Computed values

Q: What does r²SCAN+rVV10 give for Y₃P₂Se in No. 164?
A: The B0 is 89 GPa.

Q: What does LDA give for Nb₅Cu₄Si₄ in No. 87?
A: The B0 is 209 GPa.